Simulation summary

1. reaction Rh(C2H4)2(Cp)* + O* → Rh(cyclo[CCHCHCHCH])(C2H4)2* + OH* on Rh(100): rev-vdW-DF2 (remark: this method missed its lab check; an adsorbate's ring lies on the surface, and has nearly left its metal) activation barrier from the separately adsorbed reactants 1.07 eV
2. reaction HfCp2Cl2* + H* → HfCp2Cl* + HCl* on Hf/N-terminated HfN(100): RPBE//rev-vdW-DF2 (remark: only an estimate, as no saddle converged; a reactant or product has no intact minimum) activation barrier from the separately adsorbed reactants 2.53 eV
3. elementary reaction MoF6(ads) + SiI3(ads) → MoF5(ads) + SiFI3(ads) on Mo/Si-terminated tetr-MoSi2(110): rev-vdW-DF2 (remark: this method missed its lab check; the path may rise further; only an estimate, as no saddle converged) activation barrier from the separately adsorbed reactants 0.39 eV
4. reaction of adsorbed NH2 with adsorbed O to form adsorbed NH and OH on the Si-terminated (210) surface of HfSi (lattice constants b < c < a): r2SCAN+rVV10//rev-vdW-DF2 (remark: the same calculation in rev-vdW-DF2 missed its lab check) activation barrier from the separately adsorbed reactants 1.34 eV
5. reaction TiCl4* + H* → TiCl3* + HCl* on the Si/Ti-terminated Ti5Si3(0001) surface: r2SCAN+rVV10//rev-vdW-DF2 (remark: the same calculation in rev-vdW-DF2 missed its lab check; run without spin, with rev-vdW-DF2's change with spin added; the program warned about an electronic state; a much lower path may exist; the path's real top is probably higher; only an estimate, as no saddle converged) activation barrier from the separately adsorbed reactants 2.74 eV
6. conversion of adsorbed AlH(CH3)2Cl and adsorbed TiCl3 into adsorbed Ti(CH3)Cl3 and adsorbed AlH(CH3)Cl on Al-terminated Al3Ti(110): optB88-vdW//rev-vdW-DF2 (remark: the same calculation in rev-vdW-DF2 missed its lab check; a lower path, on which other bonds change too, may exist) activation barrier from the separately adsorbed reactants 0.81 eV
7. NH3* + F* → NH2* + HF* on Al-terminated D0₂₃-ZrAl3(110): optB88-vdW//rev-vdW-DF2 (remark: the same calculation in rev-vdW-DF2 missed its lab check; a lower minimum lies just before the saddle) activation barrier from the separately adsorbed reactants 1.63 eV
8. the reaction Mo(PhMe)2* + O* → Mo(cyclo[C(CH2)CHCHCHCHCH])(PhMe)* + OH* on Mo(110) precovered with 9.1 O per nm², 1.75 nm² cell: RPBE//rev-vdW-DF2 (remark: includes a transfer of charge that depends on the cell, and is probably overstated; the barrier may be too high, as the path starts above the reactants' lowest state) activation barrier from the separately adsorbed reactants 3.03 eV
9. the reaction Ir(acac)(CO)2* + H* → Ir(CO)2* + Hacac* on Ir(211) precovered with 5.5 H per nm², 1.82 nm² cell, Hacac: acetylacetone (enol), acac: acetylacetonate: optB88-vdW//rev-vdW-DF2 (remark: the same calculation in rev-vdW-DF2 missed its lab check on clean surfaces' barriers; an adsorbed state may be short-lived; the barrier may be too low, as DFT didn't follow the whole path; DFT didn't follow the whole path) activation barrier from the separately adsorbed reactants 0.95 eV
10. reaction RuHF4* + H* → RuF4* + H2* on the Al/Ru-terminated RuAl(110) surface: RPBE//rev-vdW-DF2 (remark: only an estimate, as no saddle converged) activation barrier from the separately adsorbed reactants 1.47 eV